{"compound": "CrPt5", "space_group": "Pm", "system": "+2.4% uniaxial strain along [010]", "method": "PET-OMat-S (machine-learned potential)", "energy relative to the unstrained cell [meV/atom]": 5.624, "uniaxial stress, positive in tension [GPa]": 4.898}
{"compound": "Cs2PoI6", "space_group": "Fm-3m", "system": "+3% biaxial strain in the (110) plane", "method": "r2SCAN+D3(BJ)", "energy relative to the unstrained cell [meV/atom]": 5.901, "mean in-plane stress, positive in tension [GPa]": 0.635}
{"compound": "triclinic Sc2Si4O11", "space_group": "P-1", "system": "+1.6% strain applied along the [100] axis", "method": "SevenNet-l3i5+D3(BJ) (machine-learned potential)", "energy relative to the unstrained cell [meV/atom]": 1.460, "uniaxial stress, positive in tension [GPa]": 2.019}
{"compound": "Ta3NbRu3Co", "space_group": "Amm2", "system": "+4.5% shear strain between [100] and [001]", "method": "PBEsol", "energy relative to the unstrained cell [meV/atom]": 5.455, "shear stress [GPa]": 2.593}
{"compound": "trigonal CaSn2Te3", "space_group": "P-3m1", "system": "(0001) plane strained biaxially by +2%", "method": "PET-OMat-S (machine-learned potential)", "energy relative to the unstrained cell [meV/atom]": 4.488, "mean in-plane stress, positive in tension [GPa]": 1.058}
{"compound": "trigonal ordered Mg0.2Hg0.8S", "space_group": "P3m1", "system": "-2% strain applied along the [1-100] axis", "method": "PBEsol", "energy relative to the unstrained cell [meV/atom]": 1.329, "uniaxial stress, positive in tension [GPa]": -0.838}
{"compound": "rhombohedral ordered Hg0.5Zn0.5S0.75Te0.25", "space_group": "R3m", "system": "(11-20) plane strained biaxially by -0.5%", "method": "Stillinger-Weber (force field)", "energy relative to the unstrained cell [meV/atom]": 0.433, "mean in-plane stress, positive in tension [GPa]": -0.554}
{"compound": "CsHBr2", "space_group": "I4/mcm", "system": "+0.75% shear strain between [110] and [001]", "method": "PET-OMAD-S+D3(BJ) (machine-learned potential)", "energy relative to the unstrained cell [meV/atom]": 0.033, "shear stress [GPa]": 0.047}
{"compound": "rhombohedral NaRhF6", "space_group": "R-3", "system": "(0001) plane strained biaxially by -0.5%", "method": "r2SCAN", "remark": "doubtful: the cell may not be fully relaxed", "energy relative to the unstrained cell [meV/atom]": 0.223}
{"compound": "trigonal ordered Cd0.375Zn0.625S0.75Te0.25", "space_group": "P3m1", "system": "+1.6% biaxial (0001) strain at constant perpendicular cell length", "method": "Stillinger-Weber (force field)", "energy relative to the unstrained cell [meV/atom]": 7.917, "mean in-plane stress, positive in tension [GPa]": 3.173}
{"compound": "hexagonal CrSi2", "system": "+1% strain applied along the [0001] axis", "method": "SevenNet-l3i5 (machine-learned potential)", "energy relative to the unstrained cell [meV/atom]": 0.882, "uniaxial stress, positive in tension [GPa]": 2.351}
{"compound": "monoclinic V3Co7", "space_group": "C2/m", "system": "(100) plane strained biaxially by +1%", "method": "MEAM (force field)", "energy relative to the unstrained cell [meV/atom]": 1.837, "mean in-plane stress, positive in tension [GPa]": 2.611}
{"compound": "orthorhombic H5NCl2", "space_group": "Imm2", "system": "+5.4% [010]/[001] shear strain", "method": "r2SCAN+D3(BJ)", "energy relative to the unstrained cell [meV/atom]": 0.387, "shear stress [GPa]": 0.166}
{"compound": "monoclinic Cu2ZnGeS2Te2", "space_group": "C2", "system": "(001) plane strained biaxially by +2.4%", "method": "PBEsol+D3(BJ)", "energy relative to the unstrained cell [meV/atom]": 7.994, "mean in-plane stress, positive in tension [GPa]": 2.358}
{"compound": "ε-TiO", "system": "(0001) plane strained biaxially by -1.5%", "method": "PET-OMat-S (machine-learned potential)", "energy relative to the unstrained cell [meV/atom]": 6.999, "mean in-plane stress, positive in tension [GPa]": -7.084}
{"compound": "Zr2Ir3CuSi4", "space_group": "P-4m2", "system": "+3% biaxial strain in the (001) plane", "method": "PBEsol", "remark": "doubtful", "energy relative to the unstrained cell [meV/atom]": 10.52}